DFT results

| crystal | case | method | remark | shortest bond from adsorbate Al to surface Ta [Å] |
|---|---|---|---|---|
| AlMe3 adsorbed on bare θ-TaN(0001), ending in Ta | intact molecule, surface coverage 1.12 nm^-2 | vdW-DF2 | the surface is metastable, as it has a lower form; at best metastable, as a reacted form is lower in r2SCAN+rVV10 | 2.85 |